Simulation summary

## cubic AlPtMoW (space group F4̄3m, no. 216)
r2SCAN results
lowest optical phonon at the zone centre (negative if imaginary): 131.2 cm⁻¹